Computed values

antiparallel (AP) bilayer PtS$_{2}$ at 50% of the sliding displacement from AbC/AcB to AbC/BaC, registry given bottom first, anions in caps, applied E$_{z}$ = D/ε0 with z pointing up, frozen ions | r²SCAN+rVV10 (remark: not checked against measurements) | energy relative to AbC AcB stacking at 2 V/nm 23.48 meV per unit cell